Calculated properties

With PBEsol, we obtain for wurtzite-structure Al0.67Sc0.33N with 16.7% of its cation sites occupied by Ga (film orientation (0001), +2% biaxial strain, single quasi-random Al24Sc16Ga8N48 supercell, mono-domain) (remark: not checked against measurements) an elastic constant C11 of 276 GPa, an elastic constant C12 of 136 GPa, an elastic constant C13 of 125 GPa, an elastic constant C33 of 153 GPa and an elastic constant C44 of 103 GPa. Calculations on an O atom (bonded to 2 In and 2 Zn at 1.99 to 2.42 Å) in amorphous oxide of In and Zn in the atomic ratio 1:1 (defect-free quenched configuration #2) with LAK on r2SCAN geometries (remark: such values missed their lab check; a learned potential made the glass) yield a quadrupole coupling C_Q of ¹⁷O of 2.57 MHz. With r2SCAN, we obtain for an In atom (neighbours O at 2.06, 2.13, 2.17, 2.23, 2.24 and 2.34 Å; nearest metal Ga at 2.84 Å; 5.05 Å from the defect) at an O vacancy holding one H (charge 0; as H on metal; the missing O was bonded to 1 In, 1 Ga and 1 Zn; nearest metals Zn at 1.8 Å, In at 2.4 Å, Ga at 2.8 Å, In at 3.2 Å and Zn at 3.4 Å) in a-InGaZnO4 (low density, 5.53 g/cc) (remark: not checked against measurements; a learned potential made the glass; it may ionize in a larger cell; this method's Ga and In couplings were 30 to 70% too small in two measured radicals; the isotropic part lacks core polarization; this form is never the stable one in HSE06) an isotropic ¹¹⁵In hyperfine coupling of 92.6 MHz, a principal ¹¹⁵In hyperfine value (smallest in size) of 91.4 MHz, a principal ¹¹⁵In hyperfine value (middle in size) of 92.0 MHz and a principal ¹¹⁵In hyperfine value (largest in size) of 94.3 MHz. With transition-state theory on r2SCAN+rVV10, we obtain for the reaction [C6H5N]H* + HfCp2Cl2 → [C6H5N]Hf(C5H5)2Cl* + HCl (HfCp2Cl2 = dichlorobis(cyclopentadienyl)hafnium) at a full inhibitor layer of aniline (bound by aniline → C6H6N* + ½ H2; 2.0 per nm²) on clean (110) surface of tungsten (cell footprint 1.48 nm², gas pressure set to 10 Pa) (remark: not checked against measurements; from a constrained structure, not a true saddle; with estimated vibrations) a log10 of the prefactor of the reaction from the adsorbed state in s⁻¹ (250 °C) of 13.1 and a log10 of the rate constant of the reaction from the adsorbed state in s⁻¹ (250 °C) of 3.0. Calculations on a Si atom (bonded to 1 H at 1.46 Å, 1 O at 1.66 Å and 2 Si at 2.37 to 2.38 Å; bonded to the added H; 2.6 Å into the Si from the interface) at a regular Si-Si bond with added H and NH2 (charge 0; 0.4 Å into the Si from the interface) in a stack of model structure 2 for the SiO2-on-Si(001) system with HSE06 ΔSCF (remark: atoms' shifts narrowly missed their lab check; one small model of the interface; the frozen core made Si's shifts 12% too large in test molecules) yield a core-level Si 2p binding-energy shift (relative to the same atom without the defect) of -0.09 eV. With ωB97M-V//ωB97X-D3(BJ), we obtain for gaseous n-C4H10 (name: butane) a C 2p share of the orbital emptied by vertical ionization of 64 %, a H 1s share of the orbital emptied by vertical ionization of 34 % and a root-mean-square radius of the orbital emptied by vertical ionization of 1.9 Å. With rev-vdW-DF2, we obtain for the reaction Mo(N(CH3)2)2(NH)* → Mo(N(CH3)2)2N* + H* on Mo/N-terminated β-Mo2N(001) (remark: this method puts whole depositions too far uphill) a reaction energy (each species adsorbed separately) of -0.49 eV. Calculations on wurtzite-structure Al0.67Sc0.33N with 16.7% of its cation sites occupied by Y (cell relaxed to zero stress, single Al24Sc16Y8N48 SQS, all units switched together via the layered hexagonal phase) with LDA yield a spontaneous polarization (half the charge switched along c) of 84.2 μC/cm².